Calculated properties

## CrMo3O12 (Pm)
LDA+U results
atomic volume: 11.6 Å³ per atom

## tetragonal ScYN$_2$ (P4/mmm)
PW91 results
remark: doubtful: so small a gap may close between the k-points
computed band gap E$_g$: 0.04 eV

## monoclinic Mg$_2$CdZnTe$_4$ (Cm)
r²SCAN+D4 results
hole effective mass (harmonic mean over directions): 0.421 m_0

## Hf3CN2 (C2/m), -1% biaxial strain in the (001) plane
r2SCAN meta-GGA results
atomic volume: 11.6 Å³ per atom